DFT results

We ran DFT-PBEsol on SrNi2Ge (P63/mmc) (remark: not checked against measurements) and found that its ballistic conductance per unit area across the (0001) plane is 0.221 ×10¹⁵ S/m², its ballistic conductance per unit area across the (10-10) plane is 0.897 ×10¹⁵ S/m², its ballistic conductance per unit area across the (11-20) plane is 0.880 ×10¹⁵ S/m², its ballistic conductance per unit area across the (10-11) plane is 0.852 ×10¹⁵ S/m² and its orientation-averaged ballistic conductance per unit area is 0.716 ×10¹⁵ S/m².
When D019 Al3Y (P63/mmc) is calculated with DFT-HSE06 (remark: not checked against measurements), the ballistic conductance per unit area across the (0001) plane is 0.572 ×10¹⁵ S/m², the ballistic conductance per unit area across the (10-10) plane is 0.311 ×10¹⁵ S/m², the ballistic conductance per unit area across the (11-20) plane is 0.319 ×10¹⁵ S/m², the ballistic conductance per unit area across the (10-11) plane is 0.489 ×10¹⁵ S/m² and the orientation-averaged ballistic conductance per unit area is 0.420 ×10¹⁵ S/m².
We ran DFT-PBEsol on BaCd4Pt2 (P42/mnm, No. 136) (r2SCAN structure) and found that its ballistic conductance per unit area across the (001) plane is 0.479 ×10¹⁵ S/m², its ballistic conductance per unit area across the (100) plane is 0.374 ×10¹⁵ S/m², its ballistic conductance per unit area across the (110) plane is 0.386 ×10¹⁵ S/m², its ballistic conductance per unit area across the (101) plane is 0.487 ×10¹⁵ S/m² and its ballistic conductance per unit area across the (111) plane is 0.480 ×10¹⁵ S/m².
We ran DFT-PBEsol on D022 Al3Ta (I4/mmm) (D022 structure) (remark: not checked against measurements) and found that its ballistic conductance per unit area across the (001) plane is 0.148 ×10¹⁵ S/m², its ballistic conductance per unit area across the (100) plane is 0.128 ×10¹⁵ S/m², its ballistic conductance per unit area across the (110) plane is 0.124 ×10¹⁵ S/m², its ballistic conductance per unit area across the (101) plane is 0.137 ×10¹⁵ S/m², its ballistic conductance per unit area across the (111) plane is 0.130 ×10¹⁵ S/m² and its orientation-averaged ballistic conductance per unit area is 0.140 ×10¹⁵ S/m².